Calculated properties

Q: What does r²SCAN give for oxygen interstitial defect in a-Ga-Zn-O, Ga/Zn = 2/1 (charge 0, as a peroxide ion, with O bonded to Ga at 1.89 Å, Zn at 2.22 Å, and O bonded to Ga at 1.86 Å, Zn at 2.05 Å) (remark: a learned potential made the glass)?
A: The O-O bond length is 1.492 Å, the highest harmonic wavenumber of the defect's atoms, with the host held is 881 cm-1 and the mean Bader charge of that O is -0.70 e.

Task: estimate the HISS result for an H interstitial defect near the Al2O3–GaN(0001) interface (in a-Al2O3, 0.6 Å from interface 1 with the Ga face (0001) of GaN, relaxed with 1 O bond(s) at charge +1 and 1 Al bond(s) at charge -1) (remark: one site in one model; a metastable level in HSE06; its depth differs with its charge; the same calculation in HSE06 missed its lab check).
Answer: transition level above valence band of GaN (0/-1) 1.43 eV

Q: What does r²SCAN give for interstitial H in amorphous InGaZnO4 of low density (5.53 g/cm³) (charge 0, with H bonded to In at 2.11 Å, and 1.98 Å from the nearest O) (remark: a learned potential made the glass)?
A: The Bader charge of H is -0.14 e.

Q: What does r²SCAN give for the 90° Shockley partial in BP (space group F-43m) (Burgers vector 1/6⟨112⟩, line along ⟨110⟩, glide plane (111), core structure: glide set, with the double-period reconstruction, dipole array with cores 16 Å apart) (remark: the same calculation in HSE06 missed its lab check)?
A: The highest filled level above the bulk valence band (over both cores, with a bulk gap of 1.42 eV) is 0.19 eV and the lowest empty level above the bulk valence band (over both cores, with a bulk gap of 1.42 eV) is 0.96 eV.

Task: estimate the DD-RSH-CAM result for an interstitial molybdenum atom in monoclinic gallium aluminum nitride GaAl7N8 (space group Cm, No. 8) (chemically ordered alloy).
Answer: distance from the Mo atom to its nearest neighbour, N (charge +3) 2.05 Å, distance from the Mo atom to its nearest neighbour, N (charge +2) 2.07 Å, distance from the Mo atom to its nearest neighbour, N (charge +1) 2.18 Å, distance from the Mo atom to its nearest neighbour, N (charge 0) 2.22 Å and distance from the Mo atom to its nearest neighbour, N (charge -2) 2.24 Å

Q: What does scalar-relativistic LDA give for the Rb–W pair (neutral atoms, isolated) (lowest-energy electronic solution found, classical scattering integral over the repulsive part of the pair potential, energy as ECM) (remark: not checked against measurements)?
A: The momentum-transfer cross section (at 100 eV) is 5.04 Å², the momentum-transfer cross section (at 300 eV) is 3.23 Å², the momentum-transfer cross section (at 1000 eV) is 1.82 Å² and the momentum-transfer cross section (at 3000 eV) is 1.01 Å².

Task: estimate the ωB97M-V/SMD//B3LYP-D4 result for the wet-etch step in which H3PO4 in water breaks the Si-N bond of the SiBN cluster model Si(OH)3-NHBH2 (with 3 extra water molecules treated explicitly, 1 mol L⁻¹ etchant, direct pathway involving no adduct) (remark: this method missed its lab check; ωB97M-V's Si-N barriers are far below those from measured etch rates).
Answer: Gibbs energy barrier at 25 °C (largest rise from the reactants or any minimum reached first) 99.5 kJ/mol, log10 of the Eyring rate per bond in s⁻¹ (25 °C, 1 mol/L of etchant) -4.6 and log10 of the second-order Eyring rate constant per bond in L mol⁻¹ s⁻¹ (25 °C, dilute limit) -4.6

Q: What does HSE06-D3(BJ)//r2SCAN+rVV10 give for the reaction O-MoCl4* + AlEt3 → O-MoEtCl3* + AlEt2Cl (ligand swap with a co-reactant; following O-H* + MoCl5 → O-MoCl4* + HCl; the grafted Mo is bonded to one O of the surface) on alpha-cristobalite SiO2 (101) surface, single silanol coverage 4.9 /nm² (surface supercell of 1.63 nm²) (remark: not checked against measurements)?
A: The adsorption energy before reaction (negative if bound) is -1.69 eV, the reaction energy (from the separated reactants to the separated products) is -1.06 eV, the reaction energy (from the separated reactants to the separated products, at the best site found) is -1.09 eV, the reaction energy (from the separated reactants to the adsorbed products, before desorption) is -2.38 eV and the desorption energy of the gaseous product is 1.32 eV.

Q: What does PBEsol ΔSCF on r2SCAN+rVV10 geometries give for a Cl atom (bonded to Zr, and to 2 Hf of the surface) of intact adsorbed ZrCl4 on HfO2(-111) (monoclinic, hydroxylated, 2.3 terminal OH nm⁻² + 2.3 bridging OH nm⁻²) (surface coverage 0.76 nm⁻²) (remark: not checked against measurements; at best metastable, as a reacted form is lower; a bond of the surface opens)?
A: The core-level Cl 2p3/2 binding-energy shift (relative to Cl bonded to Zr in gaseous ZrCl4) is -2.44 eV.

Q: What does transition-state theory on CCSD(T)//PBE0-D3(BJ) give for the gas-phase reaction In(iPr-amd) + H2O → In(OH) + HiPr-amd (iPr-amd: N,N'-diisopropylacetamidinato) (remark: not checked against measurements; the saddle lies below the separated products; the reactants first form a complex; the barrier from the reactants' complex may be much higher)?
A: The log10 of the rate per molecule in s⁻¹ under 100 Pa of the co-reactant (200 °C) is 3.0, the log10 of the rate per molecule in s⁻¹ under 100 Pa of the co-reactant (300 °C) is 2.8 and the log10 of the rate per molecule in s⁻¹ under 100 Pa of the co-reactant (400 °C) is 2.6.

Task: estimate the RPBE//r2SCAN+rVV10 result for the reaction Cl* + H* → HCl(g) (recombinative desorption) at the two atoms of one dimer (C-Cl and C-H) on otherwise H-covered diamond(001)-2×1 (1.01 nm² cell) (remark: r2SCAN+rVV10 missed its lab check on barriers; the products lie above the transition state; the saddle covers only part of the step).
Answer: activation barrier 2.16 eV and overall barrier (largest rise from any state to a later one, desorption included) 2.41 eV

Task: estimate the r2SCAN-D4//ωB97X-D3(BJ) result for gaseous BH3(AsH3) (name: (arsine)trihydridoboron) (remark: not checked against measurements).
Answer: vertical ionization energy 10.96 eV, adiabatic ionization energy 9.34 eV, adiabatic electron affinity (the anion is in loosely held pieces) 0.58 eV and anion vertical detachment energy (the anion is in loosely held pieces) 2.66 eV

Task: estimate the HSE06 ΔSCF on r2SCAN+rVV10 geometries result for an F atom (in CF; bonded to C) of reacted CF2 (split into CF (on Al and O) and F (on Al)) on clean (0001)-oriented α-Al2O3 surface (surface coverage 0.73 nm⁻²) (remark: not checked against measurements; other products may be lower).
Answer: core-level F 1s binding-energy shift (relative to F bonded to C in gaseous CF2) -2.74 eV

Task: estimate the HSE06 on r2SCAN+rVV10 geometries result for a free-standing (100) film of 6 cation layers cut from polar orthorhombic (Pca21) Hf0.5Zr0.5O2 (polar axis c, Hf and Zr in alternate planes, with 2 × (O added as a peroxide) on each face per 26 Å² cell) (remark: not checked against measurements).
Answer: surface energy (mean of both faces, relative to the crystal and free O2 at 0 K) 2.12 J/m2, energy relative to the bulk monoclinic (P21/c) phase and free O2 at 0 K 627.5 meV per cation, energy of the crystal that it was cut from relative to the bulk monoclinic (P21/c) phase 66.5 meV per cation, energy change from the bare film (per O added as a peroxide, taking up O2, negative if favorable) 0.530 eV, vacuum level at the polarization's positive face minus that at its negative face -0.16 eV and change in ionisation energy from the bare film (from the bulk band edge, mean of both faces) 1.29 eV

Task: estimate the ωB97M-V//PBE0-D3(BJ) result for the gas-phase reaction WO(OtBu)4 → WO(OtBu)3 + OtBu (remark: not checked against measurements).
Answer: bond dissociation enthalpy at 298 K 342.6 kJ/mol, Gibbs energy of reaction at 298 K and 1 bar 273 kJ/mol, Gibbs energy of reaction at 500 K and 1 bar 225 kJ/mol and Gibbs energy of reaction at 700 K and 1 bar 178 kJ/mol

Task: estimate the B2GP-PLYP-D3(BJ)//ωB97X-D3(BJ) result for gaseous Ti(OiPr)2⁻ (doublet, anion of: diisopropoxotitanium) (remark: spin-contaminated).
Answer: electronic energy of the quartet relative to the doublet 0.64 eV

Q: What does rev-vdW-DF2 give for adsorbed Al(C2H5)2Cl on Al/Sc-terminated Al3Sc(111)?
A: The zero-point energy change on adsorption is -0.03 eV, the net Bader charge on the adsorbate is -0.47 e, the work function change on adsorption (one adsorbate per 1.16 nm²) is -0.01 eV and the highest harmonic wavenumber of the adsorbate is 2987 cm-1.

Task: estimate the r2SCAN+rVV10//rev-vdW-DF2 result for orthorhombic vanadium phosphide V4P3 (space group Cmcm, No. 63) (remark: not checked against measurements).
Answer: energy of formation (from solid V and black phosphorus) -0.95 eV/atom

Q: What does optB88-vdW//rev-vdW-DF2 give for Al(C2H5)2Cp adsorbed on Al-terminated Al3Ta(110) (remark: the same calculation in rev-vdW-DF2 missed its lab check on binding energies; some starts fell apart, so it may be short-lived)?
A: The harmonic free energy of adsorption at 10 Pa (200 °C) is 0.38 eV, the harmonic free energy of adsorption at 10 Pa (300 °C) is 0.67 eV and the harmonic free energy of adsorption at 10 Pa (400 °C) is 0.94 eV.

Q: What does transition-state theory on HSE06-D3(BJ)//r2SCAN+rVV10 give for the reaction [C6H4N3]* + Ru(EtCp)2 → EtCp* + [C6H4N3]Ru(EtCp) (Ru(EtCp)2 = bis(ethylcyclopentadienyl)ruthenium) at a full inhibitor layer of benzotriazole (bound by benzotriazole + NH2* → C6H4N3* + NH3; 3.4 per nm²), less one molecule per cell, on amorphous Si3N4 with 4.3 NH2 and 4.3 NH per nm² (1.16 nm² cell, gas at 10 Pa) (remark: not checked against measurements; from a constrained structure, not a true saddle; its edge-sharing tetrahedra may be unusually reactive; one patch of a glass that a learned potential made; the slab has a lower form; with estimated vibrations)?
A: The log10 of the rate constant of the reaction from the adsorbed state in s⁻¹ (250 °C) is -40.8.

Task: estimate the rev-vdW-DF2 result for the elementary step Co(CH2CCH2)(CO)2* + * → Co(CO)2* + CH2CCH2* on Co(0001).
Answer: Co-C distance in the transition state (breaking bond) 2.45 Å, magnitude of the transition state's imaginary frequency (rigid slab) 125 cm-1, net Bader charge on the adsorbate in the transition state -1.32 e and zero-point correction to the forward barrier -0.02 eV

Q: What does r²SCAN give for vacancy-compensated Ga-doped Pca2₁ Hf0.5Zr0.5O2, Ga on 12.5% of cation sites and vacancies on 3.12% of O sites (zero stress, one Hf14Zr14Ga4O62 special quasirandom structure (SQS)) (remark: not checked against measurements)?
A: The lattice constant a is 5.272 Å, the lattice constant b is 5.027 Å and the lattice constant c is 5.075 Å.

Task: estimate the r2SCAN+rVV10 result for the perovskite phase of CaTiO3 ((001) film clamped to the lattice of SrMoO3, space group Pmn21) (remark: not checked against measurements).
Answer: effective coordination number of Ti 4.9, largest displacement of Ti from its ideal site 0.22 Å and largest displacement of O from its ideal site 0.47 Å

Task: estimate the r2SCAN+rVV10 result for GaMe3 adsorbed on Ru(0001), with a quarter layer of O in hcp hollows (2×2) (coverage 0.99 per nm², reacted: split into GaCH3 (on Ru) and 2 × CH3 (on Ru), 2 Ga-C bonds opened) (remark: not checked against measurements; other products may be lower).
Answer: reactive adsorption energy from the gas (negative if exothermic) -2.36 eV

Task: estimate the rev-vdW-DF2//r2SCAN+rVV10 result for the reaction La* + 3 F* + C2H6(g) → La vacancy + LaF2(C2H5)(g) + HF(g) at a top La atom (originally bonded to 9 F) on (0001) LaF3 (cell area 1.33 nm²) (remark: r2SCAN+rVV10 missed its lab check on which materials etch).
Answer: overall reaction energy per atom removed 8.07 eV

Task: estimate the r2SCAN+rVV10 result for the reaction Si-C + NH3 → Si-NH2 + H-C of one molecule with one Si-C bond in non-crystalline silicon oxycarbide containing 9 atom % C but no H (simulation cell Si42C10O64) (at one 1.94 Å Si–C bond selected for a low transition-state energy, attacked Si coordinated by 3 O and 1 C, leaving C by 4 Si at 106°, 110° and 114° to that bond) (remark: the glass is a bond-switching model).
Answer: zero-point correction to the energy of the molecule beside the bond before it reacts (relative to the free gas and the empty glass) 0.14 eV, zero-point correction to the transition-state energy (relative to the free gas and the empty glass) 0.06 eV and zero-point correction to the reaction energy (from the free gas and the empty glass) 0.11 eV

Task: estimate the r²SCAN result for an isolated [110] wire in vacuum, 0.76 nm in diameter, of cubic Cu (space group Fm-3m, No. 225) (10 atoms/cell).
Answer: share of the bulk's bonds lost in the ideal cut (bonds of up to 3.03 Å) 30 % and share of undercoordinated atoms in the ideal cut 80 %

Q: What does B2GP-PLYP-D3(BJ)//ωB97X-D3(BJ) give for the reaction TaH2Cl2(g) + e⁻ → TaH2Cl⁻(g) + Cl(g) (remark: not checked against measurements; a ground state's spin is unsure)?
A: The thermochemical threshold energy at 0 K is 4.13 eV.

Task: estimate the RPBE//r2SCAN+rVV10 result for the reaction Pb* + 2 F* + Hacac(g) → Pb vacancy + PbF(acac)(g) + HF(g) at a top Pb atom (originally bonded to 7 F) on (111)-oriented β-PbF2 surface (cell area 1.35 nm²) (remark: r2SCAN+rVV10 missed its lab check on which materials etch; the vacancy's form may be peculiar to r2SCAN+rVV10).
Answer: overall reaction energy per atom removed 2.82 eV

Q: What does rev-vdW-DF2//r2SCAN+rVV10 give for the removal of one surface atom as GeF4(g) on clean p(2×2)-reconstructed Ge(100) surface with asymmetric (buckled) dimers after uptake of 9.4 F atoms/nm² (cell area 1.28 nm²) (remark: not checked against measurements; a rebuilt layer, which a real surface needn't reach; an upper bound)?
A: The removal energy (at the easiest site found, with any ligands taken from the surface) is 1.61 eV.

Q: What does r²SCAN give for an O atom (bonded to 3 Ga; 3.84 Å from the defect) at interstitial H (charge -1; as a hydroxyl; nearest metals Ga at 2.2 Å, Ga at 2.7 Å, Ga at 3.0 Å, Ga at 3.2 Å and Ga at 3.3 Å) in amorphous Ga2O3 (remark: such values missed their lab check; a learned potential made the glass; metals trap two of the electrons, and in HSE06 such forms are almost never as stable as charge +1; includes a lasting rearrangement of the glass)?
A: The quadrupole coupling C_Q of ¹⁷O is 6.45 MHz and the field-gradient asymmetry η is 0.34.

Task: estimate the r2SCAN+rVV10//rev-vdW-DF2 result for the decomposition of chemisorbed or physisorbed CH2CCCHCHC to surface-bound CHCCCHCHC and H on Al/Ir-terminated IrAl(110) (remark: the same calculation in rev-vdW-DF2 missed its lab check).
Answer: activation barrier from the adsorbed reactant 1.28 eV